1T-hafnium disulfide, interstitial nitrogen atom (N(i)) by r2SCAN+rVV10 -> Bader charge of the N atom (defect charge +1) -1.58 e, Bader charge of the N atom (defect charge 0) -1.57 e, Bader charge of the N atom (defect charge -1) -1.57 e